- Cu native-oxide surrogate, Cu2O(100) with 5.6 bridging OH per square nanometer, butanethiol adsorbed, 1.43 nm² cell: rev-vdW-DF2//r²SCAN+rVV10 (remark: not checked against measurements) molecular adsorption energy (negative if bound) -0.67 eV
- a-Al2O3 with a surface OH coverage of 7.2 per nm², dicarbonyl(methylcyclopentadienyl)(nitrosyl)molybdenum adsorbed on a full inhibitor layer of (dimethylamino)trimethylsilane (bound by SiMe3(NMe2) + H* → SiC3H9* + C2H7N; 2.7 per nm²), less one molecule per cell,, 1.11 nm² cell: optB88-vdW//r²SCAN+rVV10 (remark: not checked against measurements; one patch of a glass that a learned potential made; the slab has a lower form) molecular adsorption energy (negative if bound) -1.03 eV
- pristine TiN(100), MoO2Cl2 adsorbed on a full inhibitor layer of 1,2,4-triazole (bound by triazole → C2H2N3* + ½ H2; 5.6 per nm²), less one molecule per cell,, 1.78 nm² cell: optB88-vdW//r²SCAN+rVV10 (remark: not checked against measurements) molecular adsorption energy (negative if bound) -1.63 eV
- dried amorphous SiO2, with strained, exposed Si and 1.4 free OH per nm², butanethiol adsorbed, 1.45 nm² cell: optB88-vdW//r²SCAN+rVV10 (remark: not checked against measurements; one patch of a glass that a learned potential made; the slab has a lower form) molecular adsorption energy (negative if bound) -1.35 eV
- bare Cu(111) slab, tricarbonyl(trimethylenemethane)ruthenium adsorbed on a full inhibitor layer of acetylacetone (enol) (bound by Hacac → C5H7O2* + ½ H2; 2.7 per nm²), 1.48 nm² cell: r²SCAN+rVV10 (remark: not checked against measurements; it binds more strongly between the inhibitors) molecular adsorption energy (negative if bound) -0.40 eV
- bare W(110) slab, (cyclopentadienyl)tris(dimethylamido)hafnium adsorbed on a full inhibitor layer of butanethiol (bound by BuSH → C4H9* + S* + ½ H2; 2.7 per nm²), 1.48 nm² cell: r²SCAN+rVV10 (remark: not checked against measurements) molecular adsorption energy (negative if bound) -0.92 eV
- amorphous TiO2 with 4.1 OH per nm², tetrakis(dimethylamido)hafnium adsorbed on a full inhibitor layer of acetylacetone (enol) (bound by Hacac + OH* → C5H7O2* + H2O; 2.0 per nm²), 1.46 nm² cell: r²SCAN+rVV10 (remark: not checked against measurements; one patch of a glass that a learned potential made) molecular adsorption energy (negative if bound) -1.22 eV
- a-Si3N4 slab terminated by NH2 (4.3 nm⁻²) and NH (4.3 nm⁻²), MoO2Cl2 adsorbed on a full inhibitor layer of benzotriazole (bound by benzotriazole + NH2* → C6H4N3* + NH3; 3.4 per nm²), less one molecule per cell,, 1.16 nm² cell: HSE06-D3(BJ)//r²SCAN+rVV10 (remark: not checked against measurements; one patch of a glass that a learned potential made; the slab has a lower form) molecular adsorption energy (negative if bound) -1.40 eV
- bare Mo(110) slab, ethanol adsorbed, 1.12 nm² cell: r²SCAN+rVV10 molecular adsorption energy (negative if bound) -1.08 eV
- a-Ta2O5 with a surface OH coverage of 4.7 per nm², MoO2Cl2 adsorbed on a full inhibitor layer of bis(dimethylamino)dimethylsilane (bound by SiMe2(NMe2)2 + H* → SiC4H12N* + C2H7N; 3.1 per nm²), less one molecule per cell,, 1.27 nm² cell: HSE06-D3(BJ)//r²SCAN+rVV10 (remark: not checked against measurements; a better pose may have been missed; one patch of a glass that a learned potential made; the slab has a lower form) molecular adsorption energy (negative if bound) -0.57 eV
- hydroxylated ZrO2(-111) in the monoclinic phase, with 4.5 bridging OH/nm², HfCl4 adsorbed on a full inhibitor layer of trimethoxy(propyl)silane (bound by Si(nPr)(OMe)3 + H* → SiC5H13O2* + CH4O; 2.3 per nm²), less one molecule per cell,, 1.33 nm² cell: r²SCAN+rVV10 (remark: not checked against measurements) molecular adsorption energy (negative if bound) -3.21 eV
- bare Ru(0001) slab, tricarbonyl(trimethylenemethane)ruthenium adsorbed on a full inhibitor layer of 1,3-dimethylimidazol-2-ylidene (bound by IMe → C5H7N2* + ½ H2; 3.8 per nm²), 1.57 nm² cell: optB88-vdW//r²SCAN+rVV10 (remark: not checked against measurements) molecular adsorption energy (negative if bound) -0.64 eV
- a-HfO2 with a surface OH coverage of 6.7 per nm², tetrakis(dimethylamido)hafnium adsorbed on a full inhibitor layer of CF3COOH (bound by CF3COOH + OH* → C2O2F3* + H2O; 4.2 per nm²), less one molecule per cell,, 1.19 nm² cell: rev-vdW-DF2//r²SCAN+rVV10 (remark: not checked against measurements; one patch of a glass that a learned potential made) molecular adsorption energy (negative if bound) -0.71 eV
- native oxide of tungsten, modeled as amorphous WO3 with 4.1 OH per nm², H2O adsorbed on a full inhibitor layer of (dimethylamino)trimethylsilane (bound by SiMe3(NMe2) + H* → SiC3H9* + C2H7N; 2.7 per nm²), 1.46 nm² cell: r²SCAN+rVV10 (remark: this method missed its lab check on layers' densities and losses; one patch of a glass that a learned potential made) molecular adsorption energy (negative if bound) -0.45 eV
- AlN(0001) with every outermost Al atom capped, 75% by NH2 and 25% by NH3, (cyclopentadienyl)tris(dimethylamido)hafnium adsorbed, 1.00 nm² cell: optB88-vdW//r²SCAN+rVV10 (remark: not checked against measurements; the polar slab has an unscreened field) molecular adsorption energy (negative if bound) -1.00 eV
- Si(100)-2×1:H, with a single H on every dimer atom, BCl3 adsorbed, 1.18 nm² cell: HSE06-D3(BJ)//r²SCAN+rVV10 (remark: not checked against measurements) molecular adsorption energy (negative if bound) -0.36 eV